DFT results

We ran DFT (r2SCAN) on Ta on Ag's site at the coherent twin boundary on (111) in Ag (Fm-3m) (remark: not checked against measurements) and found that its segregation energy at the site closest to the fault plane (negative = bound) is 0.069 eV and its segregation energy at the lowest-energy site near the fault (negative = bound) is 0.009 eV.
When splitting of CH$_2$OH* into co-products CH$_2$* and OH* on the (110) face of molybdenum is calculated with optB88-vdW//rev-vdW-DF2 (remark: the same calculation in rev-vdW-DF2 missed its lab check), the reaction barrier measured from the adsorbed reactant is 0.20 eV.
When the etch step (*Si)GeH3 + HF(g) + H2O(g) → *SiH + GeH3F(g) + H2O(g) (HF breaking the last Ge-Si back bond, with H2O as the proton's relay) on H-terminated Si(111) (one H per surface Si atom) (1.15 nm² cell) is calculated with r2SCAN+rVV10 (remark: the saddle covers only part of the step; so low a frequency is only rough), the lower limit of the transition-state imaginary vibrational frequency is 80 1/cm.
When an isolated neutral Ne–Br atom pair (lowest electronic state found, relative to the separate atoms) is calculated with scalar-relativistic Hartree-Fock (remark: not checked against measurements), the energy relative to the separated atoms at R = 0.45 Å is 975.2 eV, the energy relative to the separated atoms at R = 0.5 Å is 726.9 eV, the energy relative to the separated atoms at R = 0.6 Å is 428.3 eV, the energy relative to the separated atoms at R = 0.7 Å is 254.5 eV, the energy relative to the separated atoms at R = 0.8 Å is 150.5 eV and the energy relative to the separated atoms at R = 0.9 Å is 90.88 eV.
We ran DFT (r2SCAN) on Zr(ads) on the CrB-type ZrSi(010) surface (Si termination) (ideal cut, lowest-energy termination) (remark: not checked against measurements; uses lower magnetic states in which it wasn't relaxed) and found that its effective formation energy (stoichiometric bulk reference, 300 °C) is 2.63 eV.
When a 2-atom Co cluster on Ta(110) (lowest form found, unreacted with the surface) is calculated with r2SCAN+rVV10 (remark: this method missed its lab check; its magnetic state differs between methods), the energy released per atom when isolated adatoms aggregate into the cluster (positive if exothermic) is 0.00 eV, the single-atom removal energy, referenced to an isolated adatom on the surface is -0.01 eV and the average binding energy per atom of the supported cluster, free-atom reference (positive = bound) is 4.65 eV.
We ran transition-state theory with Eckart tunneling on r2SCAN-D4//ωB97X-D3(BJ) (ωB97X-V for some structures) on WOCl$_4$ + SiH$_2$Cl$_2$ → WO(SiHCl$_2$)Cl$_3$ + HCl (silylation, gas phase) (remark: not checked against measurements) and found that its log10 of the high-pressure-limit rate constant (cm³ molecule⁻¹ s⁻¹) at 100 °C is -32.7, its log10 of the high-pressure-limit rate constant (cm³ molecule⁻¹ s⁻¹) at 200 °C is -28.8, its log10 of the high-pressure-limit rate constant (cm³ molecule⁻¹ s⁻¹) at 300 °C is -26.3 and its log10 of the high-pressure-limit rate constant (cm³ molecule⁻¹ s⁻¹) at 400 °C is -24.5.
We ran scalar-relativistic r2SCAN on an isolated neutral H–B atom pair (lowest electronic state found, relative to the separate atoms) (remark: not checked against measurements) and found that its energy relative to the separated atoms at R = 0.05 Å is 1125.6 eV, its energy relative to the separated atoms at R = 0.07 Å is 733.3 eV, its energy relative to the separated atoms at R = 0.1 Å is 452.8 eV, its energy relative to the separated atoms at R = 0.125 Å is 329.9 eV, its energy relative to the separated atoms at R = 0.15 Å is 252.6 eV and its energy relative to the separated atoms at R = 0.2 Å is 162.7 eV.
We ran DFT (r2SCAN) on V$_{\mathrm{Ir}}$ in Ir-Al compound IrAl (Pm-3m) (remark: not checked against measurements) and found that its migration activation volume is 4.0 Å³, its effective attempt frequency ν* from the Vineyard formula is 28 THz and its magnitude of the imaginary frequency at the saddle point is 2.6 THz.
When the dissociation of adsorbed AlClF$_2$ into adsorbed AlF$_2$ and Cl on the Al/Rh-terminated RhAl(110) surface is calculated with rev-vdW-DF2, the length of the breaking Al-Cl bond in the transition state is 2.49 Å, the magnitude of the TS imaginary frequency with the slab atoms held fixed is 19 1/cm, the Bader charge on the adsorbate in the transition state (net) is -0.33 e and the change in forward activation energy on including zero-point energy is -0.01 eV.
We ran PBEsol ΔSCF on r2SCAN geometries on a Ta atom (bonded to 4 N at 2.13 to 2.33 Å and 1 Ta at 3.09 Å; 2.2 Å into the electrode from the electrode's outer plane) in a stack of (001)-oriented monoclinic HfO$_2$ between (001)-oriented TaN electrodes (remark: atoms' shifts narrowly missed their lab check; one small model of the interface; the stack has a lower, rebuilt form) and found that its Ta 4f binding-energy shift from gaseous TaF$_5$ (Fermi-level reference for the solid, vacuum-level reference for the gas) is -11.91 eV, its ΔE$_B$(Ta 4f) relative to the mean line inside the electrode is -0.41 eV, its Ta 4f core-level shift in the initial-state approximation, referenced to the mean line inside the electrode is -0.46 eV and its final-state (screening) contribution to the Ta 4f binding-energy shift, referenced to the electrode-interior average is 0.05 eV.
We ran rev-vdW-DF2 on the reaction OH* → H* + O* on Mo/N-terminated β-Mo2N(001) (remark: not checked against measurements) and found that its ΔE$_r$ (each adsorbed species calculated separately) is -0.36 eV.
When the N$_{\mathrm{O}}$–Si$_{\mathrm{Al}}$ center in α-aluminium oxide (R-3c) (charge 0) is calculated with DFT (r2SCAN) (remark: such values missed their lab check, which had only other elements), the Al 2p E$_B$(defective) − E$_B$(pristine) in the initial-state picture for an atom 2.2 Å from the defect centre is -0.42 eV, the Al 2p E$_B$(defective) − E$_B$(pristine) in the initial-state picture for an atom 2.4 Å from the defect centre is -0.50 eV, the Al 2p E$_B$(defective) − E$_B$(pristine) in the initial-state picture for an atom 2.6 Å from the defect centre is -0.40 eV and the Al 2p E$_B$(defective) − E$_B$(pristine) in the initial-state picture for an atom 3.2 Å from the defect centre is 0.07 eV.
We ran r2SCAN+rVV10 on an inhibitor layer of pyridine (bound by pyridine → pyridine*) on hydroxylated ZrO$_2$(-111) in the monoclinic phase, with 4.5 bridging OH/nm² (1.33 nm² cell, 0.8 molecules per nm²) (remark: this layer may not form) and found that its covered area fraction (van der Waals spheres) is 0.16, its largest gap diameter is 9.2 Å and its mean vertical distance from the surface to the molecules' topmost atoms is 4.8 Å.
We ran r2SCAN-D4//ωB97X-D3(BJ) on dissociative electron ionisation of isolated Co(OAc)$_2$ (products: Co(OAc), rearranged OAc⁺, 2 e⁻) (remark: not checked against measurements) and found that its thermochemical threshold at 0 K is 12.61 eV.
When an isolated pair of neutral Ru and Cs atoms (lowest electronic state found, head-on collision, by centre-of-mass energy) is calculated with scalar-relativistic MP2 (remark: not checked against measurements), the r$_{min}$(E = 1 eV) is 1.969 Å, the r$_{min}$(E = 3 eV) is 1.867 Å, the r$_{min}$(E = 10 eV) is 1.693 Å, the r$_{min}$(E = 30 eV) is 1.490 Å, the r$_{min}$(E = 100 eV) is 1.225 Å and the r$_{min}$(E = 300 eV) is 0.979 Å.
When (dimethylamino)trimethylsilane adsorbed on (-111) facet of monoclinic HfO$_2$ bearing 2.3 terminal and 2.3 bridging hydroxyl (OH) groups per square nanometer (1.31 nm² cell) is calculated with transition-state theory on optB88-vdW//r2SCAN+rVV10 (remark: not checked against measurements), the Arrhenius activation energy for molecular desorption (250 °C) is 1.07 eV, the log10 of the molecular desorption rate constant in s⁻¹ at 150 °C is 7.1, the log10 of the molecular desorption rate constant in s⁻¹ at 250 °C is 9.6, the log10 of the molecular desorption rate constant in s⁻¹ at 350 °C is 11.2 and the log10 of the molecular desorption rate constant in s⁻¹ at 450 °C is 12.4.
When the gas-phase reaction Mg(nacnac)2 → Mg(nacnac) + nacnac (nacnac: N,N'-dimethyl-2,4-pentanediiminato) is calculated with a collision-limit estimate on ωB97M-V//PBE0-D3(BJ) (remark: not checked against measurements), the log10 of an upper bound on the high-pressure rate constant in s⁻¹ at 200 °C is -30.8, the log10 of an upper bound on the high-pressure rate constant in s⁻¹ at 300 °C is -21.7 and the log10 of an upper bound on the high-pressure rate constant in s⁻¹ at 400 °C is -15.3.
When planar-constrained hexagonal h-ZnO with 25% of the cations replaced by Ca (stress-free, one quasi-random Zn36Ca12O48 cell) is calculated with r2SCAN+rVV10, the volume per cation site is 24.62 Å³ and the axial ratio c/a is 1.289.
When a Zn atom (neighbours O at 1.96, 2.00, 2.02 and 2.06 Å; H at 1.80 Å; nearest metal In at 3.01 Å; 1.8 Å from the defect) at interstitial H (charge 0; as H on metal; nearest metals Zn at 1.7 Å, Zn at 1.8 Å, Zn at 2.9 Å, In at 3.1 Å and Zn at 3.2 Å) in a-InZnO (In:Zn = 1:2) is calculated with LAK on r2SCAN geometries (remark: a learned potential made the glass; this form is never the stable one in HSE06), the N$_s$↑ − N$_s$↓ in the atom's PAW sphere is -0.008 electrons, the spin-up minus spin-down p occupancy of the atom's PAW sphere is -0.001 electrons and the on-site d spin population (PAW sphere) is 0.058 electrons.
We ran r2SCAN with HSE06 band edges on Ge on Ti's site in rutile TiO2 (P42/mnm) (remark: a charge may not be stable) and found that its highest stable charge state is 1 e and its lower end of the stable charge-state range is 0.00 e.
We ran B2GP-PLYP-D3(BJ)//ωB97X-D3(BJ) on the gas-phase dissociative electron attachment e⁻ + TiCl(OMe)2 → Ti(OMe)2 + Cl⁻ (remark: not checked against measurements) and found that its thermochemical threshold at 0 K is 1.39 eV.
We ran r2SCAN+rVV10 on MeCHO adsorbed on Si0.5Ge0.5(100)-(2×1), with one H on each dimer atom (coverage 0.82 per nm², intact) (remark: not checked against measurements; one random arrangement of the alloy; at best metastable, as a reacted form is lower in r2SCAN+rVV10) and found that its adsorption energy, defined as E(adsorbate/surface) − E(surface) − E(free adsorbate) is -0.32 eV.
We ran ωB97M-V//ωB97X-D3(BJ) on Ir(PF$_3$)⁺ formation from gaseous IrH(PF$_3$)⁺ by neutral loss of H (remark: not checked against measurements; unsure, as CCSD(T) disagrees; includes a large, rough spin-orbit shift) and found that its D(0 K) is 3.02 eV.